Calculated properties

## amorphous InGaZnO$_4$ with a low mass density of 4.75 g cm⁻³, H atom (neighbours In at 1.71 Å (which has 3 O); nearest O at 2.88 and 3.12 Å) at an O vacancy holding two H (charge +2; as one H on metal and a hydroxyl; the missing O was bonded to 2 In and 1 Zn; nearest metals In at 2.0 Å, Zn at 2.5 Å, Zn at 2.8 Å, Zn at 3.7 Å and Ga at 4.0 Å)
LAK on r2SCAN geometries results
remark: such values missed their lab check, which had only other elements; a learned potential made the glass; includes a lasting rearrangement of the glass
²H QCC (C_Q): 0.065 MHz
asymmetry η$_Q$ of the quadrupole coupling tensor: 0.01

## BaSn5 (P6/mmm), r2SCAN structure
r2SCAN + spin-orbit coupling + Boltzmann transport with a constant mean free path results
remark: the same calculation in r2SCAN missed its lab check; so anisotropic that a polycrystal's value can lie far from the mean
ordinary low-field Hall coefficient R$_H$ for B ∥ a at 295 K (negative for electrons): 3.17 ×10⁻¹⁰ m³/C
low-field ordinary R$_H$ (295 K, H ∥ c): 0.101 ×10⁻¹⁰ m³/C
295 K ordinary Hall coeff. (low field, avg. over directions, − for electrons, + for holes): 2.14 ×10⁻¹⁰ m³/C

## amorphous HfO$_2$ film surface with an areal OH density of 6.7/nm², (cyclopentadienyl)tris(dimethylamido)hafnium adsorbed on a full inhibitor layer of ethanethiol (bound by EtSH + OH* → C2H5S* + H2O; 3.3 per nm²), less one molecule per cell,, at a gas pressure of 10 Pa, in a 1.19 nm² simulation cell
transition-state theory on HSE06-D3(BJ)//r2SCAN+rVV10 results
remark: not checked against measurements; one patch of a glass that a learned potential made; with estimated vibrations
base-10 logarithm of the equilibrium fractional coverage of the intact adsorbate at 250 °C, without reactions: -2.0

## a regular O atom near the interface of amorphous Al2O3 on amorphous InGaZn4O7, 3.8 Å into the amorphous InGaZn4O7 from interface 2, total charge +1, reaction: among the atoms of O-H, a step that breaks Zn-O, Zn-O and O-H and forms Zn-O and O-H
HISS results
remark: one path at one site in one model; not checked against measurements
ΔE$_{rxn}$: 0.37 eV

## gaseous CH3N(CH3)CH2CH2NCH2
PBE0-D3(BJ) results
dipole moment μ: 1.56 D
HOMO eigenvalue: -6.25 eV
computed ε$_{LUMO}$ − ε$_{HOMO}$: 5.88 eV
zero-point energy (ZPE): 448.5 kJ/mol
standard molar entropy S°_m(298 K): 377 J/(mol K)

## CHCHCHCHC(ads) → CHCCHCHC(ads) + H(ads) on the Ni(111) surface
rev-vdW-DF2 results
length of the breaking C-H bond in the transition state: 1.52 angstrom
TS imaginary mode frequency with a frozen slab (absolute value): 816 cm-1
Bader charge on the adsorbate in the transition state (net): -0.82 e
ZPE correction to E$_a$,fwd: -0.16 eV

## gas-phase ion-pair formation e⁻ + HNsBu2 → CH3CH2CH(CH3)NHC(CH3)CH2CH3⁺ + H⁻ + e⁻, parent molecule: di-sec-butylamine
B2GP-PLYP-D3(BJ)//ωB97X-D3(BJ) results
remark: not checked against measurements
thermochemical threshold E$_{th}$(0 K): 7.81 eV

## the reaction SiCl2N(C(CH3)(NCH3))(CH3)* → SiClN(C(CH3)(NCH3))(CH3)* + Cl* on Si-terminated CoSi2(111)
harmonic transition-state theory on r2SCAN+rVV10//rev-vdW-DF2 results
remark: the same calculation in rev-vdW-DF2 missed its lab check on barriers
log10 of the rate constant of the forward reaction in s⁻¹ at 200 °C: 6.1
log10 of the rate constant of the forward reaction in s⁻¹ at 300 °C: 7.3
log10 of the rate constant of the forward reaction in s⁻¹ at 400 °C: 8.1
lg(k$_{rev}$/s⁻¹) at 300 °C, site-normalised, unit coverages: 7.4

## the gas-phase dissociative ionization e⁻ + SiF3 → SiF2 + F⁺ + 2 e⁻
r2SCAN-D4//ωB97X-D3(BJ) results
remark: not checked against measurements
thermochemical threshold E$_{th}$(0 K): 22.31 eV

## ZrB2 (P6/mmm), Cu migration by the interstitial mechanism
r2SCAN results
m_Cu, lowest-energy state: 0.0 μB
ground-state relaxation volume: 21.2 Å3
d$_{min}$(Cu-B) in the lowest-energy configuration: 2.00 angstrom

## interstitial hydrogen in amorphous indium gallium zinc oxide (In:Ga:Zn = 2:1:1), sample #5, 171 atoms
HSE06 results
remark: a learned potential made the glass; the activation energy is too high, to judge by measurements
migration energy for long-range transport measured from the global-minimum site, charge state +1: 1.66 eV

## decomposition of chemisorbed or physisorbed BBB to surface-bound B2 and B on Co/Si-terminated CoSi(100)
optB88-vdW//rev-vdW-DF2 results
remark: the same calculation in rev-vdW-DF2 missed its lab check; the surface itself rearranges; an adsorbed atom has sunk below the surface; the saddle has no imaginary mode on a rigid slab
activation barrier relative to the adsorbed reactant: 0.87 eV

## gaseous SiMe3(OMe), name: methoxytrimethylsilane
ωB97X-D3(BJ) results
vibrational zero-point energy: 4.189 eV

## gas-phase dissociative ionization e⁻ + BMe(NEtMe) → BMe + NEtMe⁺ (rearranged) + 2 e⁻
CCSD(T)//ωB97X-D3(BJ) results
remark: not checked against measurements
thermochemical threshold E$_{th}$(0 K): 9.25 eV

## vacancy-compensated Gd-doped Pca2₁ Hf$_{0.5}$Zr$_{0.5}$O$_2$, Gd on 6.25% of cation sites and vacancies on 1.56% of O sites, in-plane cell vectors of the polar phase's (111) plane scaled by 0% biaxial strain, own orientation of lowest energy, one special quasi-random Hf$_{15}$Zr$_{15}$Gd$_2$O$_{63}$ cell
HSE06 on r2SCAN+rVV10 geometries results
remark: not checked against measurements
relative energy (polar Pca2_1 film = 0): 0.0 meV per formula unit

## free-standing (001) slab of polar orthorhombic (Pca21) ZrO$_2$ with 6 cation layers, c as polar axis, both surfaces F-substituted, each with 1 × (2 F for one O) per 27 Å², P+ and P− faces as cut
HSE06 on r2SCAN+rVV10 geometries results
remark: not checked against measurements; the film left that phase as it relaxed, and what it became depends on the search; rough, as the bare film leaves this phase
reaction energy relative to the bare film per O replaced by 2 F, consuming HF and releasing H$_2$O (negative if favorable): -2.930 eV